Computed values

Compound  Symmetry  Method  Result
BGaAl3As5  Imm2  r²SCAN+rVV10  energy of formation -0.3 eV/atom
Cd5SnS4Se2  P-3m1  r2SCAN  lowest optical phonon at the zone centre (negative if imaginary) 37.02 cm⁻¹